Mg4NiRh (space group Cmmm), -1% biaxial strain in the (010) plane
functional: PET-OMat-S (machine-learned potential)
energy difference ΔE with respect to the unstrained lattice: 1.286 meV atom⁻¹
direction-averaged in-plane stress σ<sub>ip</sub> (positive for tension): -1.262 GPa

ordered Mg<sub>0.2</sub>Zn<sub>0.8</sub>Se<sub>0.4</sub>Te<sub>0.6</sub> (space group I-4m2, tetragonal), -1.2% uniaxial deformation along [001]
functional: GGA-PBEsol
energy difference ΔE with respect to the unstrained lattice: 0.467 meV atom⁻¹
uniaxial stress (+ tensile, − compressive): -0.451 GPa

NaLiRaSnSe<sub>4</sub> (space group I-4, tetragonal), +1.2% uniaxial deformation along [001]
functional: GGA-PBEsol
energy difference ΔE with respect to the unstrained lattice: 0.385 meV atom⁻¹
uniaxial stress (+ tensile, − compressive): 0.357 GPa

CsY<sub>2</sub>TlSe<sub>4</sub> (space group P-6m2, hexagonal), +0.5% uniaxial deformation along [0001]
functional: PET-MAD-S 1.6 (machine-learned potential)
energy difference ΔE with respect to the unstrained lattice: 0.143 meV atom⁻¹
uniaxial stress (+ tensile, − compressive): 0.297 GPa

chalcopyrite magnesium silicon arsenide (space group I-42d, tetragonal), (001) in-plane biaxial strain of +3%
functional: r2SCAN+D3(BJ)
energy difference ΔE with respect to the unstrained lattice: 8.792 meV atom⁻¹
direction-averaged in-plane stress σ<sub>ip</sub> (positive for tension): 2.000 GPa

InGa<sub>3</sub>NP<sub>2</sub>As (space group Pmm2, orthorhombic), (001) in-plane biaxial strain of -3%
functional: LDA
energy difference ΔE with respect to the unstrained lattice: 15.82 meV atom⁻¹
direction-averaged in-plane stress σ<sub>ip</sub> (positive for tension): -4.600 GPa

BSeCl (space group Amm2, orthorhombic), +2% uniaxial deformation along [010]
functional: PET-OMAD-S+D3(BJ) (machine-learned potential)
remark: doubtful: it relaxed to a cell whose proportions differ from the given one's by over 8%
energy difference ΔE with respect to the unstrained lattice: 0.444 meV atom⁻¹
uniaxial stress (+ tensile, − compressive): 0.318 GPa

Cs<sub>2</sub>OsO<sub>2</sub>F<sub>4</sub> (space group C2/m, monoclinic), +2.4% uniaxial deformation along [001]
functional: SevenNet-l3i5 (machine-learned potential)
energy difference ΔE with respect to the unstrained lattice: 0.489 meV atom⁻¹
uniaxial stress (+ tensile, − compressive): 0.305 GPa